Calculated properties

r2SCAN meta-GGA gives ZrAuGa in F-43m a mh* (harmonic average over directions) of 0.557 mₑ.
MS-B86bl gives CuGaSeS in Cc, no. 9 a mh* (harmonic average over directions) of 0.286 mₑ and a mixing energy relative to CuGaSe2 and CuGaS2 in the I-42d structure of 5.581 meV per atom.
AK13 gives Na2SrBiF in P4/mmm a mh* (harmonic average over directions) of 0.340 mₑ.
vdW-DF2 gives ordered WS0.5Te0.5Se in Cm, no. 8 a mh* (harmonic average over directions) of 0.993 mₑ and a mixing energy relative to W2STe3 and W2SSe3 in the P3m1 structure of 6.383 meV per atom.
mTASK predicts that In2AlAs3 in C2221, no. 20 has a mh* (harmonic average over directions) of 0.194 mₑ.
DFT (PBEsol) predicts that CsMg2Cd2As3 in Pmmm, no. 47 has a mh* (harmonic average over directions) of 0.196 mₑ, a modulus of rigidity (Hill average) of 18.71 GPa, a Young's modulus (Voigt–Reuss–Hill average) of 46.47 GPa, a νH of 0.242 and a vL (polycrystal) of 3.337 km s⁻¹.
HSE06 hybrid DFT predicts that K3Pr2YS6 in C2/m, no. 12 has a mh* (harmonic average over directions) of 0.612 mₑ and a highest spin moment of any atom of 1.974 μ_B.
DFT-LDA predicts that lutetium orthotantalate in I41/a, no. 88 has a mh* (harmonic average over directions) of 1.930 mₑ.
DFT-LDA gives Sr2PdPtO6 in P312, no. 149 a mh* (harmonic average over directions) of 2.382 mₑ.
GAM gives caesium arsenate in P63, no. 173 (remark: doubtful) a mh* (harmonic average over directions) of 5.294 mₑ.
TASK predicts that ordered GaI0.5Cl0.5Br2 in P1, no. 1 has a mh* (harmonic average over directions) of 1.331 mₑ.
r2SCAN meta-GGA gives ordered Cs0.5K0.5CdAs in P-3m1, no. 164 (remark: doubtful: the gap is so narrow that the bands may be inverted) a mh* (harmonic average over directions) of 0.046 mₑ.
r2SCAN meta-GGA gives Ga3AlP3N in Pm, no. 6 a mh* (harmonic average over directions) of 0.310 mₑ and a mixing energy relative to Ga3AlP4 and Ga3AlN4 in the Pm structure of 132.4 meV per atom.
r2SCAN+D3(BJ)-ATM gives Na2LiS3 in Cm, no. 8 a mh* (harmonic average over directions) of 1.688 mₑ.
r2SCAN meta-GGA predicts that LaAuS3 in P21/m, no. 11 (remark: doubtful) has a mh* (harmonic average over directions) of 1.481 mₑ.
r2SCAN-L gives Sr3Be3SbAs2H3 in R3, no. 146 a mh* (harmonic average over directions) of 0.780 mₑ and a mixing energy relative to SrBeAsH and SrBeSbH in the P3m1 structure of 7.965 meV per atom.
r2SCAN meta-GGA gives Na2BiInS4 in P2/m a mh* (harmonic average over directions) of 0.871 mₑ.
mBJ predicts that ordered Mg0.75Hg0.25O in Pmmm, no. 47 has a mh* (harmonic average over directions) of 1.118 mₑ.
r2SCAN meta-GGA predicts that Ga5P3As2 in Imm2 has a mh* (harmonic average over directions) of 0.188 mₑ, a modulus of rigidity (Hill average) of 53.96 GPa, a Young's modulus (Voigt–Reuss–Hill average) of 132.8 GPa, a νH of 0.231 and an estimated Vickers hardness (empirical correlation) of 8.148 GPa.
DFT (PBEsol) gives ordered Sr0.5Ca1.5NF in R-3m, no. 166 (remark: doubtful) a mh* (harmonic average over directions) of 1.778 mₑ.
DFT (PBEsol) gives LiTiPtTl in F-43m a mh* (harmonic average over directions) of 0.904 mₑ, a modulus of rigidity (Hill average) of 47.78 GPa, a Young's modulus (Voigt–Reuss–Hill average) of 127.8 GPa, an elastic stiffness constant C11 of 162.2 GPa and an elastic stiffness constant C12 of 116.2 GPa.
DFT-LDA gives ordered Mg0.5Cd0.25Hg0.25Te in Pm, no. 6 a mh* (harmonic average over directions) of 0.290 mₑ.
DFT (PBEsol) gives YRhTe in F-43m, no. 216 a mh* (harmonic average over directions) of 0.151 mₑ, a modulus of rigidity (Hill average) of 50.28 GPa, a Young's modulus (Voigt–Reuss–Hill average) of 130.9 GPa, an elastic stiffness constant C11 of 183.4 GPa and an elastic stiffness constant C12 of 73.41 GPa.
mTASK predicts that aluminium monoxycarbide in P-4m2, no. 115 has a mh* (harmonic average over directions) of 0.684 mₑ.